Simulation summary

ThCr2Si2-type As2LaNi2, -1.5% biaxial strain in the (001) plane by DFT (r2SCAN) (remark: without LO-TO splitting) → maximum zone-center phonon frequency (no LO-TO splitting) 243 1/cm
orthorhombic lanthanum scandate, +1.6% biaxial strain in the (001) plane by DFT (PBEsol) (remark: without LO-TO splitting) → maximum zone-center phonon frequency (no LO-TO splitting) 640 1/cm
cubic intermetallic NiCu7 (Fm-3m) by DFT (PBEsol) (remark: without LO-TO splitting) → maximum zone-center phonon frequency (no LO-TO splitting) 273 1/cm
cubic TiTe2 (titanium ditelluride) (Fd-3m) by DFT (r2SCAN) (remark: without LO-TO splitting) → maximum zone-center phonon frequency (no LO-TO splitting) 251 1/cm